DFT results

hexagonal LiMgSb [No. 186] by EV93 (remark: doubtful) -> average electron effective mass 0.43 m0
CuMgZnAlS4 [I-4] by LMBJ -> average electron effective mass 0.30 m0
trigonal SrCoO6Cl [No. 149] by LDA+U -> average electron effective mass 1.03 m0
orthorhombic Be2HgSSe2 [No. 36] by r²SCAN -> average electron effective mass 0.28 m0
cubic Sr3SnSe4 [No. 221] by MS0 -> average electron effective mass 0.11 m0
Al2Se2Te [I41md] by rSCAN -> average electron effective mass 0.42 m0
orthorhombic Ag2GeS2Se [No. 36] by r²SCAN -> average electron effective mass 0.14 m0
monoclinic SrAl2O4 [No. 11] by r2SCAN+rVV10 -> average electron effective mass 1.18 m0
Ag2GeSiSe4 [Fmm2] by LDA -> average electron effective mass 0.27 m0
rhombohedral GaAsO3 [No. 160] by PBEsol -> average electron effective mass 0.36 m0
trigonal MgSnS2 [No. 156] by PBEsol -> average electron effective mass 0.33 m0
orthorhombic B4P2AsSb [No. 38] by PBEsol (remark: doubtful) -> average electron effective mass 0.32 m0